DFT results

BEEF-vdW run on hexagonal InGaO3 finished: enthalpy of formation = -1.70 eV atom⁻¹